ordered Sn₀.₅Si₀.₅O₂ (space group I-4) by MACE-MPA-0+D3(BJ) (machine-learned potential) -> average volume per atom 17.8 Å³ per atom